First-principles data

Y2AuS (space group Cmcm)
functional: r2SCAN
ε″ (interband, 3 eV): 3.5
ε″ (interband, 5 eV): 6.0

Zr4RhZn3 (space group P4/mmm, no. 123)
functional: r2SCAN
ε″ (interband, 0.5 eV): 49
ε″ (interband, 0.75 eV): 38
ε″ (interband, 1 eV): 38
ε″ (interband, 1.25 eV): 37
ε″ (interband, 1.5 eV): 28
ε″ (interband, 2 eV): 23

LaRhSi (space group P4/nmm, no. 129)
functional: r2SCAN
ε″ (interband, 0.5 eV): 23
ε″ (interband, 0.75 eV): 46
ε″ (interband, 1 eV): 41
ε″ (interband, 1.25 eV): 28
ε″ (interband, 1.5 eV): 26
ε″ (interband, 2 eV): 13

Nb3Ni (space group Cmmm)
functional: r2SCAN
ε″ (interband, 0.5 eV): 75
ε″ (interband, 0.75 eV): 82
ε″ (interband, 1 eV): 65
ε″ (interband, 1.25 eV): 48
ε″ (interband, 1.5 eV): 40
ε″ (interband, 2 eV): 24

CaIrPd (space group Imma, no. 74)
functional: r2SCAN
ε″ (interband, 0.5 eV): 46
ε″ (interband, 0.75 eV): 35
ε″ (interband, 1 eV): 42
ε″ (interband, 1.25 eV): 41
ε″ (interband, 1.5 eV): 34
ε″ (interband, 2 eV): 20

SrZn3As3 (space group P6_3/m, no. 176)
functional: r²SCAN+rVV10
ε″ (interband, 0.5 eV): 18
ε″ (interband, 0.75 eV): 14
ε″ (interband, 1 eV): 9.7
ε″ (interband, 1.25 eV): 10
ε″ (interband, 1.5 eV): 5.0
ε″ (interband, 2 eV): 1.8

DyScSb (space group P4/nmm)
functional: r²SCAN+rVV10
ε″ (interband, 0.5 eV): 22
ε″ (interband, 0.75 eV): 19
ε″ (interband, 1 eV): 21
ε″ (interband, 1.25 eV): 16
ε″ (interband, 1.5 eV): 13
ε″ (interband, 2 eV): 11

Ni5SiTe2 (space group I4/mmm, no. 139)
functional: r²SCAN+rVV10
ε″ (interband, 0.5 eV): 29
ε″ (interband, 0.75 eV): 37
ε″ (interband, 1 eV): 23
ε″ (interband, 1.25 eV): 37
ε″ (interband, 1.5 eV): 30
ε″ (interband, 2 eV): 23

Zr3SnCN (space group P-3m1, no. 164)
functional: r2SCAN
ε″ (interband, 0.5 eV): 56
ε″ (interband, 0.75 eV): 52
ε″ (interband, 1 eV): 36
ε″ (interband, 1.25 eV): 28
ε″ (interband, 1.5 eV): 27
ε″ (interband, 2 eV): 23

NbRh4Ga3 (space group Pmma)
functional: r2SCAN
ε″ (interband, 3 eV): 19
ε″ (interband, 5 eV): 10

Ag5SeF4 (space group I4/m, no. 87)
functional: r2SCAN
ε″ (interband, 3 eV): 1.6
ε″ (interband, 5 eV): 3.3

Y2ScZnO (space group P4/mmm)
functional: r2SCAN
ε″ (interband, 3 eV): 8.6
ε″ (interband, 5 eV): 5.0